Calculated properties

compound, space group, theory, result
rhombohedral RhPdPt2, No. 166, r²SCAN, partial DOS of Rh 4d states at EF per eV and Rh atom 1.51; partial DOS of Pd 4d states at EF per eV and Pd atom 0.92; partial DOS of Pt 5d states at EF per eV and Pt atom 0.99
Y3Mg7Ru, P63/mmc, r²SCAN, partial DOS of Y 4d states at EF per eV and Y atom 0.90; partial DOS of Ru 4d states at EF per eV and Ru atom 0.30
triclinic TlCoFe2Cl8, No. 2, r2SCAN+U+rVV10, partial DOS of Tl 6s states at EF per eV and Tl atom 0.018; partial DOS of Tl 6p states at EF per eV and Tl atom 0.032; partial DOS of Co 3d states at EF per eV and Co atom 0.036; partial DOS of Fe 3d states at EF per eV and Fe atom 2.92; partial DOS of Cl 3p states at EF per eV and Cl atom 0.21
rhombohedral Sc8CP3Se4, No. 166, r²SCAN, partial DOS of Sc 3d states at EF per eV and Sc atom 0.61; partial DOS of C 2p states at EF per eV and C atom 0.055; partial DOS of P 3p states at EF per eV and P atom 0.064; partial DOS of Se 4p states at EF per eV and Se atom 0.071
rhombohedral Ta2Nb5, No. 166, r²SCAN, partial DOS of Ta 5d states at EF per eV and Ta atom 1.22; partial DOS of Nb 4d states at EF per eV and Nb atom 1.14
HfMn2Al10, Cmcm, r²SCAN, partial DOS of Hf 5d states at EF per eV and Hf atom 0.94; partial DOS of Mn 3d states at EF per eV and Mn atom 1.11; partial DOS of Al 3p states at EF per eV and Al atom 0.21
BaTi2As2O, P4/mmm, r²SCAN, partial DOS of Ba 5d states at EF per eV and Ba atom 0.061; partial DOS of Ti 3d states at EF per eV and Ti atom 0.51; partial DOS of As 4s states at EF per eV and As atom 0.012; partial DOS of As 4p states at EF per eV and As atom 0.12; partial DOS of O 2p states at EF per eV and O atom 0.017
orthorhombic YScNi2Zn, No. 44, r²SCAN, partial DOS of Y 4d states at EF per eV and Y atom 0.63; partial DOS of Sc 3d states at EF per eV and Sc atom 0.74; partial DOS of Ni 3d states at EF per eV and Ni atom 0.31; partial DOS of Zn 3d states at EF per eV and Zn atom 0.011
orthorhombic Mn2Pd6Cu, No. 69, r²SCAN, partial DOS of Mn 3d states at EF per eV and Mn atom 0.15; partial DOS of Pd 4d states at EF per eV and Pd atom 0.39; partial DOS of Cu 3d states at EF per eV and Cu atom 0.12
orthorhombic HfGa2Al8, No. 71, r²SCAN, partial DOS of Hf 5d states at EF per eV and Hf atom 0.71; partial DOS of Ga 4s states at EF per eV and Ga atom 0.086; partial DOS of Ga 4p states at EF per eV and Ga atom 0.40; partial DOS of Al 3p states at EF per eV and Al atom 0.21
orthorhombic La2Ni2In, No. 65, r²SCAN, partial DOS of La 5d states at EF per eV and La atom 0.68; partial DOS of La 4f states at EF per eV and La atom 0.078; partial DOS of Ni 3d states at EF per eV and Ni atom 0.38; partial DOS of In 5s states at EF per eV and In atom 0.045; partial DOS of In 5p states at EF per eV and In atom 0.48
MnInZrSe3, Cmcm, r²SCAN, partial DOS of Mn 3d states at EF per eV and Mn atom 0.38; partial DOS of In 5s states at EF per eV and In atom 0.021; partial DOS of In 5p states at EF per eV and In atom 0.13; partial DOS of Zr 4d states at EF per eV and Zr atom 1.14; partial DOS of Se 4p states at EF per eV and Se atom 0.067